crystal  space group  case  functional  remark  highest optical phonon frequency at Γ [cm⁻¹]
ScAlN2  P4/mmm  -  PBEsol  without LO-TO splitting  630
Au3Sn2In  P-6m2  -  HISS  without LO-TO splitting  144
K3ScCl6  R-3  [0001] axis strained uniaxially by +2.4%  PBEsol  without LO-TO splitting  283
FrK4Br5  Immm  [010] axis strained uniaxially by +2.4%  r2SCAN  without LO-TO splitting  142